| Compound | Space group | System | Method | Remark | Formation energy (charge -1, Fermi level at VBM) [eV] | Defect formation energy with E_F halfway between the VBM and CBM [eV] |
|---|---|---|---|---|---|---|
| tetragonal PbTiO3 | P4mm | Sc on Ti's site, in the growth that favours it most, with chemical potentials relative to the elements of -8.01 eV for Sc and -8.05 eV for Ti | r2SCAN with HSE06 band edges | not checked against measurements | 1.43 | -0.10 |